Calculated properties

We ran r2SCAN+rVV10 on UPb2Li2S6 (C2/m, no. 12) and found that its electric field gradient (EFG) Vzz at lithium nuclei is -0.092 ×10²¹ V/m², its asymmetry parameter of the electric field gradient at Li is 0.49, its absolute value of the nuclear quadrupole coupling constant of lithium is 0.089 MHz, its highest Li NQR frequency is 0.046 MHz, its electric field gradient (EFG) Vzz at lead nuclei is 10.9 ×10²¹ V/m² and its asymmetry parameter of the electric field gradient at Pb is 0.15.
When Ga9Zn2Sr3 (Immm, no. 71) is calculated with r2SCAN, the worst-axis resistivity scaling figure of merit ρ0 × λ is 21.8 ×10⁻¹⁶ Ω m².
When SrIr2Al9 (P6/mmm) is calculated with r2SCAN, the reflectivity at 450 nm is 60 %, the reflectivity at 550 nm is 59 %, the reflectivity at 633 nm is 53 % and the reflectivity at 650 nm is 52 %.
When Ra2CaB2O6 (C2/m, no. 12) is calculated with r2SCAN shifted to the HSE06 gap, the n(0) is 1.79, the high-frequency dielectric constant ε∞ is 3.19, the refractive index at 589 nm is 1.81, the Δn (long-wavelength limit) is 0.071, the birefringence at 589 nm is 0.075 and the Abbe number is 57.
When Ni4CaGe (Cmmm, no. 65) is calculated with r2SCAN, the elastic stiffness constant C11 is 199 GPa, the elastic stiffness constant C12 is 83.6 GPa, the elastic stiffness constant C13 is 100 GPa, the elastic stiffness constant C22 is 229 GPa, the elastic stiffness constant C23 is 100 GPa and the elastic stiffness constant C33 is 281 GPa.
When NiV2Ti2 (I4/mmm, no. 139) is calculated with r2SCAN, the reflectivity at 450 nm is 50 %, the reflectivity at 550 nm is 54 %, the reflectivity at 633 nm is 60 % and the reflectivity at 650 nm is 61 %.
When Ni14CrTi (P4/mmm, no. 123) is calculated with r2SCAN, the Ni–Ni nearest-neighbor distance is 2.46 Å, the nearest-neighbour bond length d(Cr–Ni) is 2.49 Å and the nearest-neighbour bond length d(Ti–Ni) is 2.49 Å.
We ran r2SCAN on Sc3Zr5 (Cmmm) and found that its imaginary dielectric function ε2 (interband only) at 0.5 eV is 84, its imaginary dielectric function ε2 (interband only) at 0.75 eV is 60, its imaginary dielectric function ε2 (interband only) at 1 eV is 43, its imaginary dielectric function ε2 (interband only) at 1.25 eV is 31, its imaginary dielectric function ε2 (interband only) at 1.5 eV is 24 and its imaginary dielectric function ε2 (interband only) at 2 eV is 15.
When MgZrPd (P-62m) is calculated with r2SCAN, the shear modulus is 24.5 GPa, the elastic modulus is 68.3 GPa, the Poisson's ratio is 0.40, the density is 6.47 g/cm^3, the bulk modulus B is 108 GPa and the universal anisotropy factor AU is 2.3.
We ran r2SCAN on IrMg (C2/m, no. 12) and found that its volume-normalised absorption cross-section of a small spherical particle in water over 400–700 nm is 9.2 μm²/μm³ and its volume-normalised absorption cross-section of a small spherical particle in water over 700–1350 nm is 4.3 μm²/μm³.
We ran r2SCAN shifted to the HSE06 gap on AgRuCsH6 (Cm, no. 8) and found that its n(589 nm) nearly ⊥ ab is 2.03, its refractive index at 589 nm for light polarized at 4° to a is 2.24 and its refractive index at 589 nm for light polarized along b is 2.31.
We ran r2SCAN on Al4HfC4 (P-3m1, no. 164) and found that its bare intraband plasma frequency ħω_p is 1.82 eV, its lowest unscreened intraband plasma energy over electric-field directions is 0.39 eV, its lowest volume plasmon energy Ep is 20.21 eV, its solar absorptivity of the opaque material is 71 %, its daylight transmittance of a 10 nm film is 50 % and its energy width ΔE of the hyperbolic window is 0.33 eV.
We ran r2SCAN+rVV10 on YLaK2S4 (P2/m, no. 10) and found that its electron effective mass is 0.67 m0.
When Rh2Na2GeSe6 (C2/m, no. 12) is calculated with r2SCAN, the mean atoms-in-molecules (AIM) charge on Na is 0.85 e, the mean atoms-in-molecules (AIM) charge on Rh is 0.39 e, the mean atoms-in-molecules (AIM) charge on Ge is 1.01 e and the mean atoms-in-molecules (AIM) charge on Se is -0.58 e.
When RhCo2YB (P4/mmm, no. 123) is calculated with r2SCAN, the net spin moment is 0.00 Bohr magnetons per atom.
We ran r2SCAN on InZn2Ti (P4/mmm, no. 123) and found that its number of 3d electrons per titanium atom in filled states is 3.3, its EF-referenced center of mass of the occupied Ti 3d partial DOS is -1.30 eV, its number of 3d electrons per zinc atom in filled states is 9.9, its EF-referenced center of mass of the occupied Zn 3d partial DOS is -7.41 eV, its number of 5s electrons per indium atom in filled states is 1.4 and its EF-referenced center of mass of the occupied In 5s partial DOS is -6.20 eV.